First-principles data

| crystal | space group | system | method | remark | result | lab value |
|---|---|---|---|---|---|---|
| monoclinic Pd₂In | C2/m, No. 12 | (1 1 0) slab, 14.7 Å thin film | HSE | - | electronic DOS in a window of about ±0.2 eV centered on the Fermi energy 0.256 states/eV per atom | - |
| tetragonal Mg₃PtAu₂ | P4/mmm, No. 123 | (1 0 1) slab, 12.1 Å thin film | GGA-PBEsol | - | calculated band gap Eg 0.0 eV | - |
| hexagonal Mg₂PtSn | P6₃/mmc, No. 194 | (0001) slab, 4.2 Å thin film | HSE | - | calculated band gap Eg 0.0 eV | - |
| LiScRu2O6 | Pmc21 | - | N12 | - | electronic DOS in a window of about ±0.4 eV centered on the Fermi energy 0.699 states/eV per atom | - |
| orthorhombic AgCu₃ | Imma, No. 74 | (1 1 0) slab, 7.9 Å thin film | optPBE-vdW | - | electronic DOS in a window of about ±0.2 eV centered on the Fermi energy 0.319 states/eV per atom | - |
| Fe2Ir2O7 | Fd-3m | - | HSE | not the ground state; doubtful | calculated band gap Eg 0.0 eV | - |
| monoclinic aluminum antimonide (AlSb) | Cm, No. 8 | (0 1 0) slab, 6.4 Å thin film | GGA-PBEsol | - | vacuum work function 4.1 eV | AlSb (zincblende, F-43m): work function 4.86 eV |
| tetragonal Ca₃CuN₂S | P4/mmm, No. 123 | - | r²SCAN | - | atomic volume 18 Å³/atom | - |
| B20 cobalt monosilicide | - | beryllium-for-cobalt substitution, site fraction 1/16 | r²SCAN | - | substitutional energy 1.8 eV | - |
| monoclinic ZnPVO₅ | C2/c, No. 15 | neutral phosphorus-on-vanadium antisite defect, 32-atom supercell | HISS | doubtful: the cell's symmetry or starting geometry may have kept it from a lower structure | calculated largest gap near EF 2.868 eV; calculated gap between the highest occupied and lowest unoccupied levels 2.868 eV | - |
| Y3Cu3Sb4 | I-43d | S substituting for Sb, 1 in 16 | r²SCAN | - | a-axis lattice constant 9.541 angstrom; average distance from the dopant site to its 3 nearest neighbors 2.504 angstrom; change in average atomic volume -0.820 % | - |
| triclinic Ca₂MoN₃ | P1̄, No. 2 | carbon-for-nitrogen substitution (site 2 of 3), site fraction 1/18 | HSE | - | substitutional energy 2.2 eV | - |